DFT results

1. titanium disilicide (TiSi2) (Cmcm), Ar_i, argon in its most stable position, adjacent to 2 Ti and 7 Si, with off-site displacement of host Si: DFT-r2SCAN Bader charge of Ar -0.30 e, Bader volume of Ar 14.4 Å³
2. single Ar atom inserted into amorphous Ti37Al27C36, in one cell, at the highest saddle of the easiest endless path, with nearby atoms Ti 2.30, C 2.48, Al 2.56, Ti 2.63 Å away: DFT-r2SCAN (remark: a learned potential made the glass) Bader charge of Ar -0.20 e, rough partial volume of Ar 22.9 Å³, largest displacement of a host atom (one of Al) 1.60 Å
3. IrSi (Pnma), Ar trapped at a vacancy of Si, Ar next to 6 Ir and 2 Si: DFT-r2SCAN Bader charge of Ar -0.07 e, Bader volume of Ar 14.6 Å³
4. pentatitanium trisilicide (Ti5Si3) (P6_3/mcm), argon trapped by the silicon vacancy, argon with 8 Ti in its first coordination shell: DFT-r2SCAN Bader charge of Ar -0.42 e, Bader volume of Ar 17.0 Å³